Computed values

When In_Hf defect near the interface between amorphous HfO2 and the amorphous InGa3Zn2O8 beneath it (5.7 Å from interface 2 in a-HfO2, coordinated by 7 O) is calculated with HISS (remark: one site in one model; a metastable level in HSE06; involves a charge at which the stack's own anions bond to each other; not converged with the cell's size; the same calculation in HSE06 missed its lab check), the transition level above valence band of amorphous InGa3Zn2O8 (+1/0) is 2.09 eV.